Computed values

isolated slab with 5 metal-atom layers built from bulk P21/c ZrO2 in the (111) orientation, surface loading of 3 HCl for every 49 Å² of each face | PBEsol on r²SCAN+rVV10 geometries (remark: not checked against measurements) | surface energy (mean of both faces, relative to the crystal and free HCl at 0 K): -0.04 J m⁻² | total energy referenced to the bulk monoclinic (P21/c) crystal and isolated HCl molecules at T = 0 K: -11.9 meV per cation